DFT results

junction between Al0.25Ga0.75As0.875Sb0.125 and Al0.1875Ga0.8125As, (001) orientation, at the in-plane lattice constant of GaAs by HSE06 + spin-orbit coupling → electron barrier from the first layer into the second -0.0855 eV, hole barrier from the first layer into the second 0.195 eV, computed first layer's gap 1.42 eV, computed second layer's gap 1.53 eV